First-principles data

Calculations on C14H12Cl2Te2 [C2/c] with r2SCAN+rVV10 yield an effective mass of electrons along the crystallographic c axis of 1.3 mₑ, an electron m* (∥ b) of 5.2 mₑ and a conduction-band effective mass along the bc-plane normal of 19 mₑ.